According to DFT (r2SCAN), Ca3WO6 [R-3, rhombohedral] has an E_above_hull of 0.0 meV atom⁻¹, a cohesive energy per atom of 6.19 eV/atom, a mass per unit volume of 4.79 g/cc and a formation energy E_f calculated with spin–orbit coupling (SOC) of -3.062 eV/atom. In the lab, Ca3WO6 (P21/c) shows a formation enthalpy of -2933 kJ/mol (298 K).
At the r2SCAN+U level, NiAlCrO4 [P41, tetragonal] (at 600 K) shows a grain-interior phonon thermal conductivity parallel to a at 100 nm grain size of 3.9 W m⁻¹ K⁻¹, a κL along b in a single 100 nm grain of 3.9 W m⁻¹ K⁻¹ and a phonon thermal conductivity in the c direction inside one 100 nm grain of 4.4 W m⁻¹ K⁻¹.